Simulation summary

r2SCAN+U+rVV10 gives VF4 in I4/mmm a ρ of 3.60 g/cm^3. Measurements on VF4 (hexagonal) find a density of 3150 kg/m³.
r2SCAN meta-GGA gives LuTe in P-6m2 (no spin) a ρ of 9.09 g/cm^3, a cohesive energy per atom of 4.56 eV atom⁻¹ and a D(E_F) of 1.01 per eV per atom.
r2SCAN+rVV10 predicts that SrCuScS3 in Cmcm has a ρ of 4.09 g/cm^3, an E_hull (compound itself excluded from the hull) of -52 meV/atom and a cohesive energy per atom of 5.14 eV atom⁻¹.
r2SCAN+U predicts that CeYb3LuO5 in No. 160 has a ρ of 10.89 g/cm^3, an E_hull (compound itself excluded from the hull) of 65 meV/atom and a D(E_F) of 0.42 per eV per atom.
r2SCAN meta-GGA predicts that NaFeP in No. 129 has a ρ of 3.57 g/cm^3, an E_hull (compound itself excluded from the hull) of -70 meV/atom and a cohesive energy per atom of 3.53 eV atom⁻¹.
r2SCAN+rVV10 gives Fe2NBr in Pna21 a ρ of 5.16 g/cm^3.
r2SCAN meta-GGA predicts that Pd3Tl4Pb2 in P6/mmm has a ρ of 11.76 g/cm^3, a cohesive energy per atom of 3.03 eV atom⁻¹ and a D(E_F) of 0.434 per eV per atom.
r2SCAN meta-GGA gives CoBe3 in No. 156 a ρ of 4.38 g/cm^3, an E_hull (compound itself excluded from the hull) of 43 meV/atom, a cohesive energy per atom of 4.21 eV atom⁻¹ and a D(E_F) of 0.38 per eV per atom.
r2SCAN+rVV10 predicts that VO(OH) in P212121 has a ρ of 4.32 g/cm^3, an E_hull (compound itself excluded from the hull) of 6 meV/atom and a cohesive energy per atom of 5.35 eV atom⁻¹. As measured, VO(OH) (montroseite, Pnma) has a density of 4 g/cm³.
GGA-PBE predicts that NpOs2Si2 in No. 139 has a ρ of 13.29 g/cm^3, an E_hull (compound itself excluded from the hull) of -80 meV/atom, a cohesive energy per atom of 6.66 eV atom⁻¹ and a D(E_F) of 0.89 per eV per atom.
r2SCAN+rVV10 gives beta-selenious anhydride in No. 26 a ρ of 4.41 g/cm^3, an E_hull (compound itself excluded from the hull) of -194 meV/atom and a cohesive energy per atom of 3.55 eV atom⁻¹. Experiment gives SeO2 (downeyite, P42/mbc) a density of 4.161 g/cm³ (X-ray).
r2SCAN meta-GGA predicts that Al2Ti2O7 in No. 8 has a ρ of 3.76 g/cm^3 and a cohesive energy per atom of 6.58 eV atom⁻¹.
GGA-PBE gives CdAuI3 in No. 98 a ρ of 1.63 g/cm^3, an E_hull (compound itself excluded from the hull) of 19 meV/atom and a cohesive energy per atom of 1.93 eV atom⁻¹.
r2SCAN meta-GGA gives lithium bisulfide in No. 62 a ρ of 1.41 g/cm^3, an E_hull (compound itself excluded from the hull) of -28 meV/atom and a cohesive energy per atom of 3.16 eV atom⁻¹. Measurements on LiHS (P42/mmc) find a density of 1.38 g/cm³.
r2SCAN+U predicts that silver nickel oxide in No. 166 has a ρ of 7.19 g/cm^3, an E_hull (compound itself excluded from the hull) of -30 meV/atom and a D(E_F) of 0.24 per eV per atom.
GGA-PBEsol gives CsAs2F7 in No. 13 a ρ of 3.46 g/cm^3.
GGA-PBE gives La2NiAs2 in Ibam a ρ of 6.54 g/cm^3, an E_hull (compound itself excluded from the hull) of 102 meV/atom, a cohesive energy per atom of 5.00 eV atom⁻¹ and a D(E_F) of 0.24 per eV per atom.
r2SCAN+rVV10 predicts that LiRhTe2 in No. 164 has a ρ of 7.08 g/cm^3, an E_hull (compound itself excluded from the hull) of 34 meV/atom, a cohesive energy per atom of 3.80 eV atom⁻¹ and a D(E_F) of 0.23 per eV per atom.
r2SCAN meta-GGA gives lithium scandium bromide in No. 12 a ρ of 3.60 g/cm^3, an E_hull (compound itself excluded from the hull) of 23 meV/atom and a cohesive energy per atom of 3.48 eV atom⁻¹.
r2SCAN+rVV10 gives Rb2AgTaS4 in No. 70 a ρ of 4.21 g/cm^3, an E_hull (compound itself excluded from the hull) of -26 meV/atom and a cohesive energy per atom of 4.39 eV atom⁻¹.
r2SCAN meta-GGA predicts that CsBi(SO4)2 in No. 147 has a ρ of 4.24 g/cm^3, an E_hull (compound itself excluded from the hull) of 31 meV/atom and a cohesive energy per atom of 4.29 eV atom⁻¹.
r2SCAN meta-GGA gives FeGaF6 in No. 148 a ρ of 4.12 g/cm^3, an E_hull (compound itself excluded from the hull) of 13 meV/atom and a cohesive energy per atom of 4.35 eV atom⁻¹.
r2SCAN+rVV10 gives potassium triborate in No. 14 a ρ of 2.59 g/cm^3 and a cohesive energy per atom of 6.38 eV atom⁻¹.
r2SCAN+rVV10 gives Ba3LaAs3 in R3c a ρ of 5.57 g/cm^3, an E_hull (compound itself excluded from the hull) of -21 meV/atom and a cohesive energy per atom of 4.38 eV atom⁻¹.